According to HSE06 with spin-orbit coupling where it matters, over all directions, Mg₂CdSe₃ in Cc has an electron effective mass of 0.20 m_e. According to r²SCAN+rVV10, Au(001)/KBr(001) has a spacing of 3.04 Å. At the r²SCAN+rVV10 level, cuprite Cu₂O(110) covered by cubic BeSe(110) shows a shortest distance across of 1.52 Å. According to r²SCAN+rVV10, tetragonal Ta₂Si(101) covered by cubic TaN(100), coincidence cell 2 has a work of separation of 3.49 J/m², a shortest distance across of 2.16 Å and a contact potential of -0.883 eV.